{"compound": "dissociation step *CH3NH2 → *CH3 + *NH2 on the (100) facet of HfN terminated by both Hf and N", "method": "RPBE//rev-vdW-DF2", "remark": "not checked against measurements; the program warned about an electronic state", "reaction energy with each species adsorbed separately [eV]": -1.10}
{"compound": "bare CoSi2(111), ending in a Si-Co-Si trilayer", "system": "surface Co atom (bonded to 6 Si, and to N of the adsorbate; 0.5 Å below the adsorbate-free surface's top heavy atom; one of 2 alike) beside reacted NF3 (split into N (on Co and Si) and 3 × F (on Si)), coverage 0.91 per nm²", "method": "PBEsol ΔSCF on r2SCAN+rVV10 geometries", "remark": "its lab check passed, but had no case like this; its calibration, in a metal, may not carry over; other products may be lower", "cobalt 2p3/2 electron binding energy below the Fermi level after calibration against a single experimental peak [eV]": 778.24}
{"compound": "reaction MoF6(g) + (CH3)2NNH2(g) → Mo(s) + 2 HCN(g) + 6 HF(g)", "method": "RPBE//rev-vdW-DF2", "remark": "this method missed its lab check, putting depositions too far uphill", "electronic contribution to the reaction energy [eV]": 3.63, "Gibbs free energy change at 200 °C for gaseous reactants and products each at 1 bar [eV]": -0.97, "Gibbs free energy change at 300 °C for gaseous reactants and products each at 1 bar [eV]": -1.85, "Gibbs free energy change at 400 °C for gaseous reactants and products each at 1 bar [eV]": -2.73}
{"compound": "CCHCC* → CHCC* + C* on Ru(0001)", "method": "optB88-vdW//rev-vdW-DF2", "remark": "not checked against measurements", "reaction energy with each species adsorbed separately [eV]": -0.09}
{"compound": "polar orthorhombic (Pca21) Hf0.5Zr0.5O2 with La on 12.5% of the cation sites and compensating vacancies on 3.12% of the O sites", "system": "(111) film, +2% biaxial strain, one Hf14Zr14La4O62 SQS", "method": "PBEsol", "remark": "not checked against measurements; the polar phase is strongly distorted", "lattice constant a [Å]": 5.301, "unit-cell dimension along the b axis [Å]": 5.156, "lattice parameter c [Å]": 5.188}
{"compound": "gas-phase reaction Al(CH3CH(CH3)O)Cl2 → AlCl2 + CH3CH(CH3)O", "method": "ωB97M(2)//PBE0-D3(BJ)", "remark": "not checked against measurements", "reaction enthalpy at 298 K [kJ mol⁻¹]": 477.8}
{"compound": "InGaZnO4 (amorphous)", "system": "O atom (bonded to 2 In, 1 Ga and 1 Zn; 2.94 Å from the defect) at an O vacancy holding one H (charge -1; as H on metal; the missing O was bonded to 2 In, 1 Ga and 1 Zn; nearest metals In at 2.1 Å, Ga at 2.1 Å, Zn at 2.2 Å, In at 2.3 Å and Zn at 3.3 Å)", "method": "r2SCAN", "remark": "not checked against measurements; a learned potential made the glass; it may ionize in a larger cell; metals trap two of the electrons, and in HSE06 such forms are almost never as stable as charge +1; without the cell's charged background, about 0.2 eV higher per unit of positive charge; with the core hole its sign may differ", "initial-state O 1s core-level binding energy shift relative to the O average in the defect-free film [eV]": 0.52, "change in the atom's initial-state O 1s binding energy on introducing the defect [eV]": -0.10}
{"compound": "dichloro(tetramethylethylenediamine)cobalt adsorbed on α-cristobalite SiO2(101) with 4.9 single silanols per nm²", "system": "associative (non-dissociative) adsorption at 0.61 nm⁻²", "method": "HSE06-D3//r2SCAN+rVV10", "remark": "the same calculation in r2SCAN+rVV10 missed its lab check", "E_ads (negative for stable adsorption) [eV]": -1.37}